First-principles data

When an O atom (neighbours Ga at 1.80 Å (which has 4 O), Ga at 1.90 Å (4 O), Zn at 2.01 Å (5 O); 3.42 Å from the defect) at an O vacancy holding two H (charge 0; as two H on metals; the missing O was bonded to 4 In; nearest metals In at 2.1 Å, In at 2.3 Å, In at 2.3 Å, In at 2.5 Å and Zn at 3.5 Å) in low-density amorphous InGaZnO4 (5.53 g/cm³) is calculated with LAK ΔSCF on r²SCAN geometries (remark: not checked against measurements; a learned potential made the glass; the structure isn't a minimum in HSE06), the O 1s core-level shift (CLS) from the mean O binding energy in the pristine film is -0.05 eV.